Simulation summary

Formula & System & Functional & Remark & min. d(F–Ta), adsorbate F to surface Ta [Å] \\
\hline
XeF2 on the clean Ta-terminated (0001) surface of θ-TaN & coverage 1.12 per nm², reacted: split into Xe (on Ta) and 2 × F (on Ta), 2 Xe-F bonds opened & vdW-DF2 & the surface is metastable, as it has a lower form & 2.25 \\